[DFT-PBE] hafnium monosilicide, (100) film, ~10 Å thick, outermost Hf replaced by Pt: computed band gap = 0.00 eV
[mBJ] tetragonal aluminium arsenate [No. 82]: computed band gap = 6.96 eV
[HSEsol] orthorhombic MoWSe₃Te [No. 31]: computed band gap = 1.12 eV
[DFT-PBEsol] rhombohedral NbTaLi₂O₆ [No. 146]: computed band gap = 3.51 eV
[DFT-PBEsol] tetragonal ZnMgO₂ [No. 123], (110) face, 12.6 Å slab: computed band gap = 1.51 eV [measured: Mg0.5Zn0.5O (alloy): band gap = 4.5 eV (film)]
[DFT-PBEsol] monoclinic GaAlIn₄Y₄N₁₀ [No. 10]: computed band gap = 1.35 eV
[DFT-r2SCAN] rhombohedral YCuOS [No. 160], (112̄0) face, 11.4 Å slab: computed band gap = 1.83 eV
[GW (G0W0 from PBE)] zinc-blende GeC [F-43m]: computed band gap = 2.23 eV